Calculated properties

GGA-PBE run on hexagonal GeO2, (0001) surface, 7.5 Å thick film (remark: doubtful: it includes the strain energy of another functional's geometry) finished: specific surface energy = 1.0 J/m²
PET-OMAD-S (machine-learned potential) run on TaNbC2 (space group P-6m2), (11-20) surface, 7.4 Å film finished: specific surface energy = 2.3 J/m²
PET-OMAD-S (machine-learned potential) run on tetragonal Ga2InP3 (space group #119), (100) surface, 5.9 Å thick film finished: specific surface energy = 0.8 J/m²
PET-OMat-S (machine-learned potential) run on hexagonal FeCo (space group #187), (11-20) surface, 3.7 Å thick film (remark: not the ground state) finished: specific surface energy = 2.4 J/m²
GGA-PBEsol run on NiAs-type CuSn, (11-20) surface, 8.2 Å thick film finished: specific surface energy = 1.0 J/m²
GGA-PBE run on monoclinic ZnHg2SSe2 (space group #8), (010) surface, 6.3 Å thick film finished: specific surface energy = 0.2 J/m²
r²SCAN run on orthorhombic Zn2BeS2Te (space group #44), (010) surface, 3.9 Å thick film finished: specific surface energy = 0.4 J/m²
GGA-PBEsol run on hexagonal Gd2O3, (0001) surface, 11.7 Å thick film finished: specific surface energy = 0.9 J/m²
PET-OMat-S (machine-learned potential) run on cubic PdSe2 (space group #205), (001) surface, 12.5 Å thick film finished: specific surface energy = 0.2 J/m²
GGA-PBEsol run on wurtzite ZnO (space group P63mc), (10-10) surface, 5.7 Å film finished: specific surface energy = 1.1 J/m²
PET-OMat-S (machine-learned potential) run on NiCo2Ge2 (space group P3m1), (11-20) surface, 7.7 Å film finished: specific surface energy = 1.4 J/m²
GGA-PBEsol run on orthorhombic SnTiSe4 (space group #74), (110) surface, 10.4 Å thick film finished: specific surface energy = 0.3 J/m²
GGA-PBEsol run on L10 NiFe (space group P4/mmm), (110) surface, 7.0 Å film finished: specific surface energy = 2.8 J/m²
PET-MAD-S 1.6 (machine-learned potential) run on body-centered cubic V, (110) surface, 8.5 Å thick film finished: specific surface energy = 2.6 J/m²; vs measured: V (bcc, Im-3m): mean surface energy 2.5 J/m²
MACE-MPA-0+D3(BJ) (machine-learned potential) run on monoclinic ordered Sc0.8In0.2N (space group #12), (100) surface, 4.6 Å thick film finished: specific surface energy = 3.3 J/m²
GGA-PBE run on hexagonal ordered Sn0.5Si0.5C (space group #186), (11-20) surface, 8.4 Å thick film finished: specific surface energy = 1.6 J/m²
GGA-PBE run on Mo3CrN4 (space group P-3m1), (10-10) surface, 7.4 Å film (remark: doubtful) finished: specific surface energy = 2.0 J/m²
LDA run on rutile HfO2, (110) surface, 10.1 Å thick film finished: specific surface energy = 1.5 J/m²
LDA run on ferroelectric orthorhombic ZrO2, (010) surface, 5.1 Å thick film (remark: doubtful: it includes the strain energy of another functional's geometry) finished: specific surface energy = 1.9 J/m²; vs measured: ZrO2 (monoclinic, P21/c): mean surface energy 3.4 J/m² (surface enthalpy, anhydrous surface, averaged over facets, calorimetry on nanoparticles)
MACE-MPA-0 (machine-learned potential) run on CeRuPO (space group P4/nmm), (100) surface, 4.0 Å film finished: specific surface energy = 1.3 J/m²
GGA-PBE run on orthorhombic W2Ta (space group #69), (001) surface, 13.5 Å thick film finished: specific surface energy = 3.2 J/m²
r²SCAN run on rhombohedral Cd4CsAs3 (space group #166), (11-20) surface, 4.5 Å thick film finished: specific surface energy = 0.4 J/m²
MACE-MPA-0 (machine-learned potential) run on MoAs2 (space group C2/m), (100) surface, 11.9 Å film finished: specific surface energy = 1.4 J/m²
r²SCAN run on NaCl-type SnSe, (110) surface, 10.5 Å thick film finished: specific surface energy = 0.4 J/m²
GGA-PBEsol run on rhombohedral Cd2Pb3SeTe4 (space group #166), (11-20) surface, 4.4 Å thick film finished: specific surface energy = 0.2 J/m²
EAM (force field) run on B33 ZrNi (space group Cmcm), (001) surface, 12.2 Å film finished: specific surface energy = 2.0 J/m²
AM05 run on hexagonal ScBa2CAs (space group #187), (11-20) surface, 8.3 Å thick film (remark: doubtful: it includes the strain energy of another functional's geometry) finished: specific surface energy = 0.3 J/m²
PET-OMat-S (machine-learned potential) run on cubic Fe2AlSi (space group #225), (110) surface, 3.9 Å thick film finished: specific surface energy = 1.8 J/m²
PET-OMat-S (machine-learned potential) run on FeB-type HfSi, (001) surface, 7.8 Å thick film finished: specific surface energy = 2.2 J/m²
GGA-PBE run on orthorhombic Cu4Pt (space group #71), (001) surface, 13.0 Å thick film (remark: doubtful: it includes the strain energy of another functional's geometry) finished: specific surface energy = 2.0 J/m²
GGA-PBEsol run on TaNb2P3 (space group Cc), (010) surface, 14.1 Å film finished: specific surface energy = 2.6 J/m²
SevenNet-l3i5 (machine-learned potential) run on rutile TiO2 (space group P42/mnm), (110) surface, 6.4 Å film finished: specific surface energy = 0.3 J/m²; vs measured: TiO2 (rutile, P42/mnm): mean surface energy 2.2 J/m² (surface enthalpy)